Calculated properties

Compound; Space group; Theory; Calculated energy band gap [eV]
BaLaInTe3; Imm2; HSE06; 1.11